Calculated properties

| compound | symmetry | functional | result |
|---|---|---|---|
| CrTaSi4 | C2/m | r2SCAN meta-GGA | DOS at E_F with SOC 0.31 per eV per atom; cohesive energy with SOC 5.19 eV per atom |
| Al3Ta4Ti2C3 | C2/c | r2SCAN meta-GGA | DOS at E_F with SOC 0.32 per eV per atom; cohesive energy with SOC 6.78 eV per atom |
| Rh5Hf4Mg | P4/mmm | r2SCAN meta-GGA | DOS at E_F with SOC 0.62 per eV per atom; cohesive energy with SOC 6.10 eV per atom |
| AlPt2ScCa | I-4m2 | r2SCAN meta-GGA | DOS at E_F with SOC 0.45 per eV per atom; cohesive energy with SOC 5.09 eV per atom |
| Ga2InAuLa | Imm2 | r2SCAN meta-GGA | DOS at E_F with SOC 0.26 per eV per atom |
| Ba5SbP2 | I4/mcm | r2SCAN+rVV10 | DOS at E_F with SOC 0.09 per eV per atom |
| Rh9FeTa2 | P4/mmm | r2SCAN meta-GGA | DOS at E_F with SOC 0.61 per eV per atom; cohesive energy with SOC 6.04 eV per atom |
| Ni6Sb2P | P-62m | r2SCAN meta-GGA | DOS at E_F with SOC 0.67 per eV per atom |
| AlRh3Hf2 | P-3m1 | r2SCAN meta-GGA | DOS at E_F with SOC 0.53 per eV per atom; cohesive energy with SOC 6.23 eV per atom |
| V3Rh2Pt | Imma | r2SCAN meta-GGA | DOS at E_F with SOC 0.78 per eV per atom; cohesive energy with SOC 5.42 eV per atom |
| Al5Pt3La | Pnma | r2SCAN meta-GGA | DOS at E_F with SOC 0.35 per eV per atom; cohesive energy with SOC 5.25 eV per atom |
| MgHfPd2 | Fm-3m | r2SCAN meta-GGA | DOS at E_F with SOC 0.53 per eV per atom |